* monoclinic MgZnZr2P4O16 (C2/m, No. 12): r2SCAN volume 11.9 Å3/atom